First-principles data

At the r2SCAN level, θ-CuAl<sub>2</sub>(001)/WC-type TaN(0001) coincidence interface with Al and N terminations respectively, S on an Al site (areal solute density 1/1.08 nm⁻², commensurate 3:15 surface cells, θ = 15°, ε(TaN) = 0.1%, -3.7%) (remark: not checked against measurements; an idealized interface, with no sites tried inside the TaN; the fracture surfaces are metastable; may depend strongly on the coverage; the conductor would break within itself first) shows an E<sub>seg</sub>,FS (substitutional site in bulk CuAl<sub>2</sub>, solute on the CuAl<sub>2</sub> fracture surface, negative if favourable) of -2.75 eV.

At the r2SCAN+rVV10 level, Mn substituting for Al at the coincidence interface of Al-terminated θ-CuAl2(001) with two sheets of graphene (1.08 nm² per solute atom, 3:20 coincidence of surface unit cells, 15° in-plane rotation, strain in graphene of 3.5% and -0.4%) (remark: not checked against measurements; an idealized interface, with no sites tried inside the graphene) shows an E<sub>seg</sub>,FS (substitutional site in bulk CuAl<sub>2</sub>, solute on the CuAl<sub>2</sub> fracture surface, negative if favourable) of 0.00 eV.